Calculated properties

formula, symmetry, functional, result
NdAg2Si2, I4/mmm, r²SCAN, "twice the first moment of the Eliashberg function α²F(ω) 121.9 meV²; ω_log (r2SCAN, with any SOC correction) 17.7 meV"
CaNi2GeAs, I4mm, r²SCAN, "r2SCAN square-wire resistivity ρ (w = 8 nm, T = 300 K, any SOC correction included) 32.8 μΩ cm; Drude scattering time τ at 300 K 7.85 fs; phonon-limited resistivity at 77 K from the Ziman formula (r2SCAN, including any spin-orbit correction) 5.40 μΩ cm; plasma energy ħω_p (r2SCAN) 4.59 eV; relative increase in electron-phonon resistivity with temperature at 300 K in r²SCAN (spin-orbit correction included, if any) 0.354 % per K; ratio of worst-direction to best-direction resistivity in r2SCAN, after any SOC correction 1.52"
CaPt5Si2, "Immm, no. 71", "r2SCAN, intrinsic part, bands filled at 300 K", r2SCAN spin Hall conductivity with spin polarization parallel to the spin current 128 ħ/e S/cm; σSH (r2SCAN) 302 ħ/e S/cm
Ca2RuGe2, "C2/m, no. 12", r²SCAN, cell volume per atom 21.6 Å³/atom